Simulation summary

r2SCAN+rVV10 gives Ba2BeP2 (Ibam) an atomic volume of 26 Å³/atom.

r2SCAN+U gives trigonal Ca2 O3 V1 (#164) an average atomic basin volume of calcium from Bader analysis of 11.1 Å3, an average atomic basin volume of vanadium from Bader analysis of 10.5 Å3 and an average atomic basin volume of oxygen from Bader analysis of 13.7 Å3.

r2SCAN with spin–orbit coupling predicts that BaSrTiS4 (P21/m) has a valence-band spin splitting of 0.00 meV, a spin-splitting parameter α of the valence band of 0.00 eV Å, a magnitude of the conduction-band spin splitting of 0.00 meV and a k-linear conduction-band spin-splitting coefficient of 0.00 eV Å.

r2SCAN gives monoclinic Ga1 K5 Sn2 (#11) an energy above the convex hull of 0.0 meV/atom, a cohesive energy of the solid of 1.97 eV atom⁻¹, a D_calc of 2.46 g/cm3 and a spin-orbit-corrected formation energy per atom of -0.265 eV atom⁻¹.

r2SCAN predicts that orthorhombic Ir1 Mn2 (#62) has a DOS at the Fermi level (SOC included) of 0.46 per eV per atom and a cohesive energy with SOC of 4.68 eV atom⁻¹.

r2SCAN predicts that hexagonal Mn1 P1 Ta1 (#189) has an unscreened free-electron (Drude) plasma energy of 2.56 eV, a minimum unscreened plasma energy over polarizations of 2.26 eV, an energy of the lowest-lying plasmon of 22.40 eV, a solar absorptance of an opaque sample of 42 %, a fraction of daylight transmitted by a 10-nm-thick film of 19 % and an energy width ΔE of the hyperbolic window of 0.00 eV.

r2SCAN predicts that rhombohedral Co2 Ni15 Y2 (#166) has a formation energy of -0.2 eV atom⁻¹.

r2SCAN gives tetragonal Ba1 Ru4 Sn6 (#121) an unscreened free-electron (Drude) plasma energy of 1.23 eV, a minimum unscreened plasma energy over polarizations of 1.07 eV, an energy of the lowest-lying plasmon of 13.05 eV, a solar absorptance of an opaque sample of 53 %, a fraction of daylight transmitted by a 10-nm-thick film of 22 % and an energy width ΔE of the hyperbolic window of 0.00 eV.